HSE06 on r2SCAN geometries predicts that an O atom (bonded to 1 In, 1 Ga and 2 Zn; 3.67 Å from the defect) at an O vacancy (charge 0; the missing O was bonded to 1 In and 2 Zn; nearest metals Zn at 1.7 Å, Zn at 1.7 Å, In at 2.5 Å, Ga at 3.6 Å and Zn at 3.6 Å) in amorphous InGaZnO4 (cooled at 270 K/ps) (remark: such values missed their lab check; a learned potential made the glass) has a ¹⁷O quadrupolar coupling constant C_Q of -1.44 MHz.